Computed values

compound & system & method & remark & reaction energy of filling the O vacancy (negative if favourable) (from ½Cl2, charge 0 when empty and +1 when filled, Fermi level at the conduction band minimum) [eV] & reaction energy of filling the O vacancy (negative if favourable) (from ½Cl2, charge +2 when empty and +1 when filled, Fermi level at the conduction band minimum) [eV] \\
\hline
Cl on O's site in amorphous InGaZnO4 of low density (4.75 g/cm³) & at an O site originally bonded to Ga at 1.80 Å, Zn at 1.91 Å, Zn at 2.10 Å & DD-PBE0 & a learned potential made the glass; not checked against measurements; one site in one model & -1.54 & -4.85 \\